Calculations on ZrTiIr (No. 74) with PET-OMAD-S (machine-learned potential) yield a volume of 17 Å³/atom. Calculations on GeSi₂ (No. 119) (+2.4% [001] uniaxial strain) with Tersoff (force field) yield a total energy per atom referenced to zero strain of 3.811 meV per atom and an axial stress under uniaxial loading (tensile positive) of 2.466 GPa. With DFT-HSE06, we obtain for ZnSiO₃ (No. 38) (same cell size and shape as ZnGeO₃) an average nearest-neighbor distance of 1.732 Å and a Si-site bond length averaged over the 4 nearest neighbours of 1.679 Å. With optB88-vdW, we obtain for Zr₃CuAl₃Sn₂ (No. 189) a computed energy gap of 0.0 eV. Calculations on ZnCdGeSiAs₄ (No. 82) with MACE-MPA-0 (machine-learned potential) yield a modulus of rigidity (Hill average) of 19.93 GPa, an E_Hill of 53.64 GPa, an ω_max(Γ) of the simulation cell of 338.5 1/cm, a mixing energy relative to Zn₂GeSiAs₄ and Cd₂GeSiAs₄ in the I4̄2m structure of 4.754 meV per atom, a Poisson's ratio ν_H in the Hill approximation of 0.345 and a polycrystalline longitudinal elastic wave velocity v_l of 4.144 km/s. Calculations on InAl₃P₄ (No. 6) with PBE0@PBE yield a computed energy gap of 3.0 eV. With DFT-PBEsol, we obtain for HfMnPdRh (No. 216) (remark: doubtful: the cell is unstable against strain in DFT) a c11 of 125.2 GPa, a c12 of 196.6 GPa and a c44 of 80.45 GPa. Calculations on Sc₄Se₃STe₂ (No. 5) (-1% biaxial strain parallel to (010)) with DFT-r2SCAN yield a longest Te bond length in the first coordination shell of 2.921 Å and an ε_zz (z normal to the (010) plane) of 0.772 %. Calculations on CdMg₃ZnS₂Te₃ (No. 8) (-1.6% biaxial strain parallel to (001)) with DFT-r2SCAN (remark: without LO-TO splitting) yield a highest Γ-point phonon frequency of 353 1/cm. With OFR2, we obtain for Ta₂CoRu₅ (No. 139) (at p = 6 GPa) a density of states within about 0.2 eV of the Fermi energy of 1.059 states/eV per atom. With DFT-r2SCAN, we obtain for CaLaPt₄ (No. 12) a volume of 22 Å³/atom. With PET-OMat-S (machine-learned potential), we obtain for hexagonal Mn3Ge (P63/mmc) (+2.4% biaxial strain in the (0001) plane) (remark: without LO-TO splitting) a highest Γ-point phonon frequency of 266 1/cm. With DFT (LDA), we obtain for Al2S2Se (I41md) an electron effective mass of 0.33 m₀. With DFT-r2SCAN, we obtain for TiNiSi₄ (No. 123) (-1.6% biaxial strain parallel to (100)) a density of states within about 0.2 eV of the Fermi energy of 0.345 states/eV per atom, an isotropically averaged Drude plasma energy of 3.936 eV, a ρ × λ (directional average) of 16.34 10⁻¹⁶ Ω m², a total energy per atom referenced to zero strain of 7.467 meV per atom and a mean biaxial stress (tension positive) of -5.108 GPa. Calculations on CaPbGa₂O₅ (No. 8) with TM (remark: doubtful: the cell isn't fully relaxed) yield a formation enthalpy of -2.0 eV per atom. Calculations on KRb₂YI₆ (No. 148) with LAK yield a formation enthalpy of -1.8 eV per atom. Calculations on RhO₂F₆ (No. 2) (at p = 2 GPa) with HSE06+D3(BJ) (remark: doubtful: the cell isn't fully relaxed) yield a net spin moment of 0.1 μB per atom. Calculations on Zn₂SeCl₂ (No. 12) with HSE06+D3(BJ) yield a computed energy gap of 1.5 eV. Calculations on GdVO4 (P4/nbm) (-1% uniaxial strain along [110]) with DFT-HSE06 yield a computed energy gap of 3.8 eV. Calculations on TaIrCo (P63/mmc) with WC yield a density of states within about 0.2 eV of the Fermi energy of 0.727 states/eV per atom. Calculations on CaTi2O5 (C2) with MACE-MPA-0 (machine-learned potential) yield a formation enthalpy of -3.2 eV per atom. Calculations on BeZn₂O₃ (No. 44) with r2SCAN+rVV10 yield a volume of 10 Å³/atom. Calculations on chalcopyrite AgAlS2 (I-42d) with optPBE-vdW yield a formation enthalpy of -0.9 eV per atom. With DFT-HSE06, we obtain for CsNdO₂ (No. 166) (at p = 4 GPa) a maximum atom-resolved spin moment of 2.902 μB.